Computed values

Sb-doped CdTe (F-43m, 4.5×10²⁰ cm⁻³, 3.12% of Te sites substituted), periodic array of neutral dopants, at the undoped r2SCAN+rVV10 lattice; r2SCAN (remark: not checked against measurements); mean lattice strain Δa/a on cell relaxation -0.028 %; ratio of linear lattice strain to dopant concentration, ε/N -0.63 Å³; calculated change in Eg due only to the lattice strain from the dopants 0.003 eV
Cl penetration TS at ScSi(010) (Sc-terminated), axes c < a < b, 1.7 Cl atoms/nm², between its most stable site on the surface and that 2.15 to 4.3 Å deep; rev-vdW-DF2 (remark: the saddle leads to a state with a displaced host atom); vertical position of Cl above the clean surface's outermost atoms -0.65 Å; Cl–Si nearest-neighbour distance 2.49 Å; Cl–Sc nearest-neighbour distance 2.57 Å; atoms-in-molecules (AIM) charge of chlorine -0.94 e
HfO2 + 6.25 at.% Sc (cation basis), orthorhombic Pbca, antipolar, with 1.56% of O sites empty to balance the dopant charge, clamped to the polar phase's (001) plane at 0% biaxial strain, in its own lowest orientation, one quasi-random Hf30Sc2O63 cell; r2SCAN+rVV10 (remark: not checked against measurements); shortest axis of the pseudocubic unit cell 5.019 Å; median of the three pseudocubic lattice parameters 5.048 Å; largest pseudocubic lattice parameter 5.224 Å
the gas-phase dissociative ionization e⁻ + Pt(CO)2(PMe3) → Pt(CO)(PMe3)⁺ + CO + 2 e⁻; PBE0-D3(BJ)//ωB97X-D3(BJ) (remark: not checked against measurements); 0 K thermochemical threshold energy 8.50 eV
hexagonal La2O3 in P-3m1, no. 164, Si-vacancy pair (Si(La)–V(O)), charge +1, at a 4-fold site of O, C1 but nearly Cs symmetry; HSE06 at r2SCAN's lattice; ⟨d(Si–O)⟩ over 3 O neighbors of the defect Si 1.714 Å
cubic Sc2O3, N replacing O (N(O)), net spin 1 μB at charge +2 and 0 μB at charge +1; DD-r2SCAN + one-dimensional multiphonon theory with HSE06 coupling (remark: such values missed their lab check badly, and real capture can be far faster); hole capture cross-section σp at 300 K via direct multiphonon emission, defect charge q = +1 before capture 1.4e-20 cm²
cubic ordered Ga0.75Al0.25P in P-43m, no. 215, Cr replacing Al (Cr(Al)), an ordered alloy; r2SCAN with HSE06 band edges (remark: less sure for a partly filled d or f shell; a charge may not be stable; this method missed its lab check); transition level ε(-1/-2) measured from the VBM 1.99 eV; transition level ε(-1/-2) measured down from the CBM 0.29 eV
BaZrO3 perovskite with 2 Ta on Zr sites and 1 barium vacancy per 8 f.u., lowest arrangement found, stress-free, space group R-3m, pseudocubic axes a ≤ b ≤ c, single domain at 0 K and fixed strain; PBEsol (remark: not checked against measurements); secant permittivity along c between ±1 MV/cm 64.7; induced polarization along c at 1 MV/cm 5.64 μC cm⁻²; stored energy density U under an electric field of 1 MV/cm along c 2.76 J/cm³
aqueous oxidation of the Si-H bond of SiH2(SiH3)-H (a cluster model of silicon) by H2O2 with HF, 3 further explicit waters, etchant at 1 mol/L, its parts already together, multistep oxidation; ωB97M-V/SMD//B3LYP-D4 (remark: this method missed its lab check); largest free energy barrier at 25 °C measured from the reactants or any preceding minimum 140.6 kJ mol⁻¹; lg(k/s⁻¹) per bond from Eyring theory at 25 °C and c(preassociated etchant) = 1 mol/L -11.8
clean wurtzite ZnO(10-10), F atom (in ClF2; bonded to Cl) of reacted ClF3 (split into ClF2 (on O and Zn) and F (on Zn)), coverage 0.75 per nm²; r2SCAN ΔSCF on r2SCAN+rVV10 geometries (remark: not checked against measurements; other products may be lower); F 1s initial-state CLS relative to the F bonded to Cl in the free ClF3 molecule, mean of 3 such atoms -0.36 eV
one Ar atom on free-standing graphene with a divacancy rebuilt as three pentagons and three heptagons; transition-state theory on rev-vdW-DF2 on r2SCAN+rVV10 geometries (remark: not checked against measurements; bonds of the sheet break open; the path crosses beside the opening; rough, by a factor of ten or more; no tunnelling); log10 of the number of permeation-barrier crossings per pore per second from feed gas at 1 bar and 25 °C -332.5; log10 of the number of permeation-barrier crossings per pore per second from feed gas at 1 bar and 400 °C -144.3
surface reaction SiHCl3* → SiCl3* + H* on silicon-terminated TaSi2(10-12) precovered with 7.9 CH3/nm², 1.53 nm² cell; rev-vdW-DF2 (remark: this method missed its lab check on clean surfaces' barriers; the surface itself rearranges; the layer has a lower arrangement that the search missed; the barrier may be too low, as DFT didn't follow the whole path); Ea from the adsorbed reactant 1.07 eV
Sn solute at the hcp Ru Σ7 (0001) twist grain boundary, substituting on the most open Ru site, one solute atom per 1.33 nm²; r2SCAN (remark: this method missed its lab check); solute segregation energy, referenced to a substitutional site in bulk Ru (negative values favour segregation) -0.71 eV
amorphous In-Ga-Zn oxide (In:Ga:Zn = 2:3:1), O atom (bonded to 1 In, 2 Ga and 1 Zn; 2.59 Å from the defect) at interstitial H (charge +1; as a hydroxyl; nearest metals Zn at 2.3 Å, Zn at 2.4 Å, Ga at 2.4 Å, Ga at 2.5 Å and In at 3.0 Å); r2SCAN (remark: not checked against measurements; a learned potential made the glass; without the cell's charged background, about 0.2 eV higher per unit of positive charge; with the core hole its sign may differ); initial-state ΔBE(O 1s) vs. the O mean in the defect-free film 0.39 eV; O 1s binding energy shift without final-state effects, relative to the same atom in the absence of the defect 0.06 eV
AlN (10-10) face with all top aluminum sites singly occupied by OH and all top nitrogen sites singly occupied by hydrogen, surface O atom (bonded to H and Al, and to In of the adsorbate; accepting an H bond from N, donating an H bond to O; level with the adsorbate-free surface's top heavy atom) beside intact adsorbed InMe3, coverage 1.08 per nm²; PBEsol ΔSCF on r2SCAN+rVV10 geometries (remark: its lab check passed, but had no case like this; the surface is metastable, as it has a lower form); O 1s binding energy (referenced to the vacuum level of the adsorbate-free surface, calibrated to one measured line) 536.38 eV
[Co(C2H8N2)(H2O)4]3+ + C2H8N2 = [Co(C2H8N2)2(H2O)2]3+ + 2 H2O (aqueous), ligand, in any protonation state: ethylenediamine; r2SCAN-D4/SMD//B3LYP-D4 with no outer waters (remark: the same calculation in ωB97M-V/SMD missed its lab check; the method's mean absolute error on like measurements is 10.1 log units); log₁₀ K_bind (25 °C) 24.8
β-Si3N4(0001) with 6.0 NH2 and 6.0 NH per nm², N atom (in Cl3H3N2W; bonded to H, N and W) of the adsorbed product of the step N-WCl4* + N2H4 → N-WCl3(NHNH2)* + HCl (earlier: WCl5 binds at N-H and loses Cl as HCl), coverage 0.67 per nm²; PBEsol ΔSCF on r2SCAN+rVV10 geometries (remark: its lab check passed, but had no case like this; the product may have lower forms); N 1s binding energy (referenced to the vacuum level of the adsorbate-free surface, calibrated to one measured line) 402.44 eV; nitrogen 1s core-electron binding energy shift (ΔCEBE) from the same level in the substrate 1.89 eV
H2O2/F⁻ oxidation of the Si-H bond in the SiGe cluster model Si(GeH3)3-H, in water, 3 further explicit waters, etchant at 1 mol/L, its parts already together, multistep oxidation; r2SCAN-D4/SMD//B3LYP-D4 (remark: this method missed its lab check); ΔG(separated reactants → reactant complex) at 25 °C 24.8 kJ mol⁻¹; activation free energy from the separated reactants to the first transition state (Si–F bond formation) at 25 °C 60.9 kJ mol⁻¹; ΔGIM relative to the sum of the isolated reactants (adduct intermediate, T = 25 °C) 49.8 kJ mol⁻¹; G(TS2) − G(separated reactants) for H–O bond making, Si–H and O–O bond breaking and H transfer at 25 °C 87.9 kJ mol⁻¹; ΔGPC relative to isolated reactants (T = 25 °C) -383.3 kJ mol⁻¹
bare silicon (100) with p(2×2) dimer buckling, one impact of a neutral 25 eV C atom, incident along the normal, on a line that passes 1.79 Å from Si at the top and 0.84 Å from Si 1.4 Å below the top, slab at 0 K, depths below the host's highest atom, negative above it; r2SCAN molecular dynamics (remark: one trajectory, not a mean); Ek(slab) after 0.4 fs 0.00 eV; Ek(slab) after 3.6 fs 0.00 eV; Ek(slab) after 6.6 fs 0.01 eV; Ek(slab) after 9.7 fs 0.03 eV; Ek(slab) after 12.6 fs 0.04 eV; Ek(slab) after 15.6 fs 0.06 eV
monoclinic ZrO2 in P21/c, interstitial Pd, in the lowest form on its migration path; r2SCAN (remark: not checked against measurements); V_rel (q = +2, EF = VBM) 11.0 Å³; relaxation volume at charge +2, Fermi level at the bottom of the conduction band 11.2 Å³
bond scission in Rh(CH2CHCH2)(CO)2* to give Rh(CH2CHCH2)(CO)* and CO* on Rh(111) with a pre-existing NH adlayer of density 6.0 nm⁻², 1.01 nm² cell; optB88-vdW//rev-vdW-DF2 (remark: the same calculation in rev-vdW-DF2 missed its lab check on clean surfaces' barriers; the layer rearranges into a higher form than its reference, and a lower one may exist); Ea from the adsorbed reactant 0.15 eV; energy of the activated complex relative to the reactant in the gas phase -2.24 eV; coverage-induced shift of the transition-state energy from its clean-surface value, both relative to the gas phase 0.75 eV
4H-SiC in P63mc, no. 186, Pt replacing Si (Pt(Si)), 4H polytype, charge -2, spin 1, on the hexagonal site of Si, about C3v symmetry, nucleus: C with 4 Si at 1.87 to 1.90 Å, 4.78 Å from the atom with the most spin, mean of 6 alike; HSE06 (remark: the ground state is unsure); A_iso(¹³C) 9.52 MHz; ¹³C anisotropic hyperfine parameter b (A∥ = a + 2b) 1.41 MHz; spin-up minus spin-down electron count in the atom's Voronoi cell 0.025 electrons; l = 0 projected spin population in the atom's PAW sphere 0.003 electrons; l = 1 component of the spin population in the atom's PAW sphere 0.014 electrons
P on Si's site with added H near the interface of SiO2 on Si0.75Ge0.25(001) strained to Si, 3.5 Å into the Si0.75Ge0.25 from interface 1; r2SCAN (remark: one site in one model; the passivant doesn't stay bonded at the defect; not checked against measurements); energy cost of removing the bound H as a free atom with the Fermi energy at the valence band edge Ev of Si0.75Ge0.25 1.21 eV; energy cost of removing the bound H as a free atom with EF at mid-gap of Si0.75Ge0.25 1.49 eV; E_bind(H) (isolated-atom reference, exothermic positive, EF = E_CBM of Si0.75Ge0.25) 1.78 eV
the transition state of the gas-phase oxidative addition Ir(EtCp)(CO) + SiH4 → IrH(EtCp)(SiH3)(CO), triplet path; ωB97X-D3(BJ); magnitude of ν_imag 140 cm⁻¹; Hirshfeld charge of the first reactant fragment 0.05 e; summed atomic spin populations Σρ_spin of the reactant 1 fragment 1.80
a-InGaZnO4 with OH coverage of 6.9 nm⁻², surface O atom (bonded to H, and to Hf of the adsorbate; accepting an H bond from O, donating an H bond to O; 1.5 Å below the adsorbate-free surface's top heavy atom) beside the adsorbed product of the step O-H* + O-Hf(NMe2)3* → (O)2Hf(NMe2)2* + HNMe2 (earlier: Hf(NMe2)4 binds at O-H and loses NMe2 as HNMe2), coverage 0.86 per nm²; HSE06 ΔSCF on r2SCAN+rVV10 geometries (remark: its lab check passed, but had no case like this; one small patch, and a learned potential made the glass; the surface is metastable, as it has a lower form; the product may have lower forms); O 1s binding energy (referenced to the vacuum level of the adsorbate-free surface, calibrated to one measured line) 535.22 eV; oxygen 1s core-electron binding energy shift (ΔCEBE) from the same level in the substrate 0.68 eV
wurtzite GaN in P63mc, P on N's site next to a vacancy of N, net spin 0 μB at charge +3 and 1 μB at charge +2; DD-r2SCAN (remark: one charge is never the lowest (negative U)); ΔQ in the one-dimensional configuration coordinate diagram (+3/+2) 4.04 amu^½ Å; max. atomic displacement, +3/+2 0.28 Å
orthorhombic Si2N2O in Cmc21, no. 36, Mn replacing Si (Mn(Si)), charge -2, spin 5/2, about C1 symmetry, nucleus: Mn with 1 O at 1.92 Å and 3 N at 1.99 to 2.02 Å, part of the defect and with the most spin; PBEsol on HSE06 geometries (remark: not checked against measurements); CQ(⁵⁵Mn) -29.1 MHz
diamond (C), Si-H pair (Si(C)–H(i)), net spin 1 μB at charge 0 and 0 μB at charge -1, in a metastable form at charge -1; DD-r2SCAN (remark: the pair isn't bound at some charges; such values missed their lab check); photoluminescence linewidth at 0 K for recombination of a conduction-band electron with the defect in charge state 0 0.31 eV; photoluminescence linewidth at 0 K for recombination of a valence-band hole with the defect in charge state -1 0.29 eV
MoP in P-6m2, Hf on Mo's site; PBEsol on r2SCAN geometries (remark: not checked against measurements); solution energy of Hf relative to bulk Hf and bulk Mo -0.54 eV
Mo(NH)(PF3)4 adsorbed on Mo/N-terminated β-Mo2N(001); rev-vdW-DF2 (remark: a bond is so stretched that an adsorbate may be little more than its pieces; some starts fell apart, so it may be short-lived); minimum bond length from adsorbed-species molybdenum to surface nitrogen 2.16 Å; minimum bond length from adsorbed-species phosphorus to surface molybdenum 2.29 Å
MFM capacitor at V = 0 (film: Pca21 Hf0.5Zr0.5O2 (001), both electrodes: TaN (111) with Ta termination), 8 cation planes thick, ordered alloy, rock-salt TaN strained to fit the film, abrupt single-domain model, polarization counted from cubic fluorite, with 1/2 O removed and 1/2 F added for each outermost cation at its top interface, polarized away from the top interface; LDA on r2SCAN+rVV10 geometries (remark: the same calculation in HSE06 missed its lab check); n-type SBH (polarization away from the interface) 0.96 eV; Schottky barrier for electrons ΦBn (P toward the contact) 1.47 eV; hole SBH at the interface on the tail side of the polarization vector 3.05 eV; Schottky barrier for holes ΦBp (P toward the contact) 2.53 eV
α-SnO in P4/nmm, no. 129, K-H pair (K(Sn)–H(i)), charge 0; r2SCAN (remark: such values missed their lab check); initial-state chemical shift of the oxygen 1s binding energy for one atom 5.6 Å from the centre of the defect, referenced to the perfect lattice -0.21 eV